First-principles data

r²SCAN run on trigonal Rb2In4O7 in P-31m, no. 162 finished: net moment = 0.0 μB/atom
r²SCAN run on orthorhombic Mn8Be3B6 in Cmmm, no. 65 finished: density = 5.78 g/cm³, energy above competing phases = 71 meV/atom, cohesive energy = 4.70 eV/atom, states at Fermi level = 0.35 per eV per atom
r²SCAN run on Cu4TiS4 in I-42m finished: energy of formation = -0.7 eV/atom
Boltzmann equation in PET-MAD, on a structure that the potential relaxed and DFT didn't run on orthorhombic AgCu2PSe3S in Pmn2_1, no. 31, temperature: 300 finished: share of the lattice thermal conductivity that is tunnelling between modes at 300 K by the Boltzmann equation in a learned potential = 27 %, share of the heat-carrying phonons' scattering that is by four-phonon collisions at 300 K by the Boltzmann equation in a learned potential = 19 %, free path beyond which half of the heat is carried at 300 K by the Boltzmann equation in a learned potential = 11.1 nm
r2SCAN+rVV10 run on hexagonal Li8CuN3 in P6/mmm, no. 191 finished: net moment = 0.0 μB/atom
r²SCAN run on hexagonal Y3Ru3GeAs2 in P-62m, no. 189 finished: volume = 18 Å³/atom
phonons alone in r2SCAN, at 300 K run on cubic Ru2VGa in Fm-3m, no. 225 finished: mean free path of electrons at 300 K = 19.3 nm
r2SCAN, averaged at 300 K run on SrPbS2 in R-3m finished: mean hole mass = 0.46 mₑ
r²SCAN run on cubic MgCu in Pm-3m, no. 221 finished: volume = 15 Å³/atom
r²SCAN run on monoclinic LiAlWO5 in Cc, no. 9 finished: energy of formation = -2.6 eV/atom
HSE06 run on orthorhombic KAuTe in Pmma, no. 51 finished: calculated least direct gap = 2.16 eV
r2SCAN+rVV10 run on orthorhombic sodium trithiophosphate in Cmc2_1, no. 36 finished: energy of formation = -1.4 eV/atom
r²SCAN run on hexagonal NaAuSi in P-6m2, no. 187 finished: net moment = 0.0 μB/atom
r²SCAN run on tetragonal copper(I) tetrathiophosphate in I-42m, no. 121 finished: electronic permittivity = 9.11, lowest optical vibration at Γ = 73 cm⁻¹, highest vibration at Γ, with the longitudinal shift = 489 cm⁻¹, polar coupling factor 1/ε∞ − 1/ε0 = 0.0165
r2SCANh run on rhombohedral Na2TlIrF6 in R3, no. 146 finished: calculated band gap = 3.9 eV
r²SCAN run on Tl2PtI6 in Fm-3m finished: energy of formation = -0.5 eV/atom